Simulation summary

Within r²SCAN ΔSCF on HSE06 geometries, an Al atom (bonded to 4 O at 1.72 to 1.87 Å; 2.0 Å from the defect's centre; 0.8 Å into the amorphous Al2O3 from the interface) at an O vacancy (charge +2; 0.6 Å into the amorphous In3GaZn2O8 from the interface) in a stack of a-Al$_{2}$O$_{3}$ on a-In$_{3}$GaZn$_{2}$O$_{8}$ (remark: atoms' shifts narrowly missed their lab check; one small model of the interface; includes a wider rearrangement of the stack; atoms move off their sites; the frozen core made Al's shifts 12% off in test molecules) is found to have an Al 2p chemical shift from the average binding energy in the bulk-like region of the amorphous Al$_{2}$O$_{3}$ in the absence of the defect of 1.09 eV.

Within PBEsol on HSE06 geometries, the Si$_\text{Ga}$–v$_\text{Ga}$ center in zinc-blende gallium(III) arsenide (space group F$\bar{4}$3m) (charge -1, spin 1/2, about C1 symmetry, nucleus: Ga with 4 As at 2.46 to 2.49 Å, 5.87 Å from the atom with the most spin) is found to have a local spin population from Voronoi analysis of 0.025 electrons.

The reaction Si-O + H2 → Si-H + H-O of one molecule with one Si-O bond in borosilicate glass with four B to 15 Si (modelled as Si30B8O72) (at one 1.63 Å bond picked as typical, with the attacked Si bonded to 4 O, and the leaving O to 2 Si at an angle of 124° to the bond) was studied in r²SCAN+rVV10 (remark: barely checked against measurements; the glass is a bond-switching model; probably about 0.2 eV too low, to judge by coupled cluster on molecules), where its TS energy (relative to the isolated molecule and bare glass) equals 2.69 eV and its activation energy E$_{a}$ from the lowest-energy pre-reaction state at the bond equals 2.79 eV.

Within r²SCAN+rVV10, layered hexagonal (held flat) ZnO with Li on 16.7% of the cation sites and Al on 16.7% of the cation sites (stress-free, one quasi-random Zn32Li8Al8O48 cell) is found to have a Q$_{Bader}$(Zn), mean of 1.31 e, a Q$_{Bader}$(Li), mean of 0.90 e, a Q$_{Bader}$(Al), mean of 2.58 e and a Q$_{Bader}$(O), mean of -1.45 e.

Within r²SCAN on HSE06 geometries, the Sn$_\text{Si}$–Zr$_\text{Si}$ center in alpha-quartz silicon dioxide (space group P3$_{2}$21) (charge +1, spin 1/2, about C1 symmetry, nucleus: Si with 4 O at 1.61 to 1.62 Å, 4.73 Å from the atom with the most spin) is found to have a local spin population from Voronoi analysis of 0.000 electrons.

The O$_\text{P}$–v$_\text{In}$ center in zinc-blende indium(III) phosphide (space group F$\bar{4}$3m) (charge -1, spin 1/2, about Cs symmetry, nucleus: P with 4 In at 2.56 to 2.58 Å, 4.06 Å from the atom with the most spin, mean of 2 alike) was studied in DFT-HSE06 (remark: the isotropic part lacks core polarization), where its weakest principal phosphorus-31 hyperfine coupling equals 16.6 MHz, its intermediate-magnitude principal value of the ³¹P hyperfine tensor equals 17.3 MHz and its largest-magnitude principal value of the ³¹P hyperfine tensor equals 62.8 MHz.

One impact of a neutral 25 eV Xe atom on Mo(110)-(2×1)-O, 0.5 ML O in threefold hollow sites (incident along the normal, on a line that passes 0.97 Å from Mo 0.1 Å below the top and 1.70 Å from Mo at the top, slab at 0 K, depths below the host's highest atom, negative above it) was studied in r²SCAN molecular dynamics (remark: one trajectory, not a mean), where its potential energy gained by the system at time 61.2 fs equals 10.92 eV, its potential energy gained by the system at time 103.1 fs equals 14.38 eV, its potential energy gained by the system at time 187.1 fs equals 15.33 eV, its potential energy gained by the system at time 268.1 fs equals 6.85 eV, its potential energy gained by the system at time 340.1 fs equals 8.23 eV and its potential energy gained by the system at time 412.1 fs equals 8.48 eV.

A C atom (bonded to 3 H and N; C-N 1.46 Å) of intact adsorbed Zr(NMe2)4 on amorphous Si$_{3}$N$_{4}$ surface with 4.3 NH$_{2}$ and 4.3 NH groups per nm² (coverage 0.86 per nm²) was studied in HSE06 ΔSCF on r²SCAN+rVV10 geometries (remark: not checked against measurements; one small patch, and a learned potential made the glass; the surface is metastable, as it has a lower form; partly dissociated, with a bond stretched by over 18%; a bond of the surface opens), where its carbon 1s core-level binding-energy shift relative to gas-phase TDMAZ C bonded to 3 H and N, averaged over 8 atoms equals -1.79 eV.

Within ωB97M-V//ωB97X-D3(BJ), the pre-reaction complex of the gas-phase protolysis MoCl$_{4}$ + CH$_{3}$SH → Mo(CH$_{3}$S)Cl$_{3}$ + HCl (triplet) (remark: not checked against measurements) is found to have a ΔH(298 K) relative to separated reactants of -72.2 kJ mol⁻¹.

Within optB88-vdW//rev-vdW-DF2, the reaction Ir(cod)(Cp)* → Ir(cod)* + (Cp)* on Ir(111) precovered with 7.4 O per nm² (1.61 nm² cell, cod: 1,5-cyclooctadiene) (remark: the same calculation in rev-vdW-DF2 missed its lab check on clean surfaces' barriers; DFT didn't follow the whole path; the clean surface's value is doubtful; it binds differently on the clean surface) is found to have a difference in gas-referenced transition-state energy between the covered and clean surfaces (covered − clean) of 0.18 eV.

A Se atom (in HSe; bonded to H, and to 2 Zr of the surface) of reacted H2Se (split into HSe (on Zr) and H (on O)) on ZrO$_{2}$($\bar{1}$11) (monoclinic, clean surface) (coverage 0.75 per nm²) was studied in r²SCAN ΔSCF on r²SCAN+rVV10 geometries (remark: not checked against measurements; other products may be lower), where its selenium 3d5/2 core-electron binding energy shift (ΔCEBE) from Se bonded to 2 H in gaseous H$_{2}$Se equals -3.22 eV, its initial-state contribution to the selenium 3d5/2 chemical shift from selenium with 2 bonded hydrogen neighbours in H$_{2}$Se vapour equals -0.85 eV and its final-state effect on the Se 3d5/2 core-electron binding energy shift from Se bonded to 2 H in gaseous H$_{2}$Se equals -2.37 eV.

Within r²SCAN+rVV10, the reaction N-AlMe2* + NH2 → N-AlMe(NH2)* + Me (ligand's substitution by a radical; following N-H* + AlMe3 → N-AlMe2* + CH4; the grafted Al is bonded to one N and one NH2 of the surface) on AlN(10$\bar{1}$0) surface with every top-layer Al capped by one NH$_{2}$ and every top-layer N capped by one H (0.93 nm² cell) (remark: not checked against measurements) is found to have an activation barrier from the adsorbed state of 0.94 eV, an energy of the transition state above the separated reactants of 0.57 eV and a reverse activation energy from the adsorbed products of 2.06 eV.

Within transition-state theory on r²SCAN+rVV10, the reaction PH2C(CH3)3(g) → PHC(CH3)3* + H* (dissociative adsorption; PHC(CH3)3 goes to the Ga atom and H to the P atom) at two bonded surface atoms (bare Ga and bare P) on GaP(110) (clean surface) (1.25 nm² cell) (remark: this method missed its lab check on barriers) is found to have a log10(k/s⁻¹) from the adsorbed state at 400 °C of 3.8, a log10(k/s⁻¹) from the adsorbed state at 550 °C of 5.5 and a log10(k/s⁻¹) from the adsorbed state at 700 °C of 6.7.

Within ωB97M-V/C-PCM//B3LYP-D4, the aqueous cleavage of the Si-O bond of Si(OH)F2-OSi(OH)3 (a cluster model of SiO2) by HO2⁻ (keeping its O-O bond) (3 further explicit waters, etchant at 1 mol/L, associative path) (remark: this method missed its lab check; in ωB97M-V/SMD it lies below a neighboring minimum, so is no barrier from that side) is found to have a ΔG‡ of TS4 (Si–O bond scission) measured from the separated reactants at 25 °C of -9.5 kJ mol⁻¹.

Within PBEsol ΔSCF on r²SCAN+rVV10 geometries, a C atom (in C4H10Al; bonded to 2 H, C and Al, and to Ga of the surface) of reacted AlEt3 (split into C4H10Al (on Ga and O) and C2H5 (on Ga)) on pristine β-Ga$_{2}$O$_{3}$(010) (coverage 0.73 per nm²) (remark: not checked against measurements; the surface is metastable, as it has a lower form; other products may be lower) is found to have a carbon 1s core-electron binding energy shift (ΔCEBE) from C bonded to 2 H, C and Al in an isolated Al(C₂H₅)₃ molecule of 1.19 eV.

the CH$_{3}$CH$_{2}$CHC* → CH$_{3}$CHCHC* + H* step on the (001) face of Al/Cu-terminated η2-CuAl, indexed with b < c < a was studied in rev-vdW-DF2 (remark: not checked against measurements), where its reaction energy relative to isolated adsorbed species, without coadsorbate interactions equals 0.19 eV.

A Ga atom (bonded to 4 O; to 5 O without the defect; 3.93 Å from the defect) at an O vacancy holding two H (charge +2; as one H on metal and a hydroxyl; the missing O was bonded to 2 In and 2 Ga; nearest metals Ga at 1.8 Å, Ga at 1.9 Å, In at 2.7 Å, In at 3.2 Å and Ga at 3.5 Å) in amorphous InGaO_x (In/Ga = 2/1) was studied in HSE06 on r²SCAN geometries (remark: such values missed their lab check; a learned potential made the glass; includes a lasting rearrangement of the glass), where its ⁷¹Ga NMR quadrupolar coupling parameter C_Q equals 24.2 MHz.

Within HSE06 ΔSCF on r²SCAN geometries, the nearest metal to an H on metal at interstitial H (charge -1) in amorphous In-Ga-Zn oxide (In:Ga:Zn = 10:1:1) (remark: not checked against measurements; a learned potential made the glass; without the cell's charged background, about 0.2 eV higher per unit of positive charge; some sites aren't minima in HSE06; some sites include a lasting rearrangement of the glass; most sites probably have a lower form) is found to have an average In 3d binding energy shift for 24 sites occupied by In, with respect to the In average in the defect-free film of -0.11 eV, a min. ΔBE(In 3d) (24 In sites, vs. mean In BE of the defect-free film) of -0.61 eV, a highest In 3d core-level shift among 24 In sites, relative to the mean In 3d binding energy of the defect-free film of 0.32 eV, an average In 3d binding energy of the 10 sites bonded to 4 O and 1 H minus the average for In in the defect-free film of 0.04 eV and an average In 3d binding energy of the 14 sites bonded to 5 O and 1 H minus the average for In in the defect-free film of -0.22 eV.

Within DFT-r2SCAN, an O atom (bonded to 4 Zn; 3.38 Å from the defect) at an O vacancy (charge 0; the missing O was bonded to 1 Ga and 3 Zn; nearest metals Zn at 1.4 Å, Zn at 1.8 Å, Zn at 1.9 Å, Ga at 3.0 Å and Zn at 3.4 Å) in amorphous GaZnO_x (Ga/Zn = 1/5) (remark: not checked against measurements; a learned potential made the glass; includes a lasting rearrangement of the glass; with the core hole its sign may differ) is found to have an initial-state ΔBE(O 1s) vs. the O mean in the defect-free film of 0.05 eV and a ΔE$_{B}$(O 1s, initial state) with respect to the same site in the defect-free cell of -0.02 eV.

Sr/Ge co-doped rocksalt AlN with 4.17% Sr and 4.17% Ge on the cation sites (stress-free, one quasi-random Al44Sr2Ge2N48 cell) was studied in HSE06 on r²SCAN+rVV10 geometries (remark: not checked against measurements), where its VBO vs. wurtzite phase, anion-site alignment equals 0.38 eV and its CBO with respect to the wurtzite phase (anion-aligned, positive if higher than in wurtzite) equals -0.05 eV.

the nitrogen vacancy with an added chlorine atom near the interface of Al$_{2}$SiO$_{5}$ deposited on GaN(0001) (1.5 Å into the GaN from interface 1, the Ga face, (0001), of GaN against Al2SiO5) was studied in DFT-r2SCAN (remark: one site in one model; shallow levels aren't counted), where its defect charge q stable over the whole GaN bandgap equals 2 e.

Within RPBE, a single Ag adatom at a close-packed step of fcc Co(100) is found to have a first-neighbour Co distance at the step foot of 2.70 Å, a Bader partial charge at the base of the step of -0.09 e and a magnitude of the Hirshfeld spin moment at the step's foot of 0.00 Bohr magnetons.

Cu on Ga's site near the interface of amorphous Al2O3 on amorphous InGaZnO4 (0.5 Å into the amorphous InGaZnO4 from interface 2, at a site bonded to 5 O) was studied in DFT-HSE06 (remark: one site in one model; one charge is only metastable; the glass itself may hold the carrier; includes rebonding), where its Franck–Condon (vertical) transition level from charge -2 to -1, above E$_{v}$ of a-InGaZnO$_{4}$ equals 0.98 eV, its relaxation energy after the vertical transition from charge -2 to -1 equals 2.18 eV and its ΔQ = (Σ m$_{i}$ ΔR_i²)^½ between charge states -1 and -2 equals 13.4 amu^½ Å.

Within ωB97X-D3(BJ), the gas-phase ligand exchange TaF5 + BBr3 → TaBrF4 + BBr2F is found to have a molar reaction entropy Δ$_{r}$S at T = 298 K and p = 1 bar of 16.5 J/(mol K) and a zero-point energy correction to the reaction enthalpy of 1.9 kJ mol⁻¹.

Within harmonic transition-state theory on rev-vdW-DF2, the reaction Rh(cod)(Cp)* → Rh(Cp)* + cod* on Rh(211) precovered with 7.3 CO per nm² (1.78 nm² cell, cod: 1,5-cyclooctadiene) (remark: this method missed its lab check on clean surfaces' barriers; the barrier may be far too high, as the path may not begin at the reactant's lowest pose; DFT didn't follow the whole path; may be too fast, as any rise to the separated fragments isn't counted) is found to have a log10 of the reactive uptake coefficient at 300 °C, excluding site blocking by the layer of 0.0.

Within optB88-vdW//rev-vdW-DF2, the reaction Ru(CH2CHCHCH2)(PhEt)* → Ru(CH2CHCHCH2)* + PhEt* on Ru(10-15) precovered with 1.2 PhEt per nm² (1.69 nm² cell, PhEt: ethylbenzene) (remark: the same calculation in rev-vdW-DF2 missed its lab check on clean surfaces' barriers; an adsorbate's ring lies on the surface, and has nearly left its metal; the barrier may be too high, as the path starts above the reactants' lowest state; the saddle has no imaginary mode on a rigid slab) is found to have a reaction barrier measured from the adsorbed reactant of 0.70 eV.

Within HSE06 (partly with r²SCAN force constants) + T-matrix and Boltzmann transport, the point defect La$_\text{Zn}$ in rhombohedral indium gallium zinc oxide (space group R3m) (ordered model, charge +1, no free-carrier scattering, averaged over directions) (remark: the same calculation in r2SCAN missed its lab check on dopants that give free carriers; the defect's scattering is probably a little low; the real, disordered material conducts heat much less well) is found to have a number density of defects degrading the 300 K lattice thermal conductivity by 50% of 1.8e+20 cm⁻³.

HF attack, with H$_{3}$O⁺, on the Si-Si bond of SiH$_{2}$-Si in water, at an edge site of a ten-atom Si cluster capped with H that models a Si(100) surface (3 further explicit waters, etchant at 1 mol/L, its parts already together, direct path with no adduct) was studied in ωB97M-V/SMD//B3LYP-D4 (remark: this method missed its lab check), where its ΔG‡ at 25 °C (maximum rise in G from the reactants or any prior minimum) equals 129.0 kJ mol⁻¹ and its log10 of the pseudo-first-order Eyring rate constant per bond in s⁻¹ at 25 °C and 1 mol/L preassociated etchant equals -9.8.

Within harmonic transition-state theory on optB88-vdW//rev-vdW-DF2, the reaction SiBr3* → SiBr2* + Br* on Sc/Si-terminated ScSi(010) (axes c < a < b) (remark: the same calculation in rev-vdW-DF2 missed its lab check on barriers; further bonds break past the saddle) is found to have a decadic logarithm of the forward rate coefficient in s⁻¹ at 200 °C of 12.0, a decadic logarithm of the forward rate coefficient in s⁻¹ at 300 °C of 12.1, a decadic logarithm of the forward rate coefficient in s⁻¹ at 400 °C of 12.1 and a 300 °C reverse rate constant per site at unit coverages, log10(k/s⁻¹) of -0.2.

the dication [Fe(C$_{3}$H$_{4}$N$_{2}$)$_{2}$(H$_{2}$O)$_{4}$]²⁺ in water (octahedral, quintet, ligand bound by 2 ring N, protonated at ring N ×2; ligand, in any protonation state: pyrazole) was studied in ωB97M-V/SMD//B3LYP-D4 with 12 explicit outer waters, where its total outer-water charge (IAO) equals 0.43 e.

The etch reaction MnCl2(s) + NMe3(g) → MnCl2(NMe3)(g) of MnCl$_{2}$ bulk phase (space group R-3m) was studied in ωB97M-V//r²SCAN+rVV10 (remark: only r2SCAN+rVV10 has a lab check's verdict), where its ΔE$_{rxn}$ per atom removed (overall reaction) equals 1.22 eV.

the reaction NiCp(NO)* + H* → Ni(NO)* + CpH* on Si-terminated NiSi2(111) precovered with 7.8 H per nm² (1.15 nm² cell) was studied in RPBE//rev-vdW-DF2 (remark: the layer rearranges into a higher form than its reference, and a lower one may exist; the surface itself rearranges; DFT didn't follow the whole path), where its activation barrier with respect to the separately adsorbed reactants equals 0.98 eV.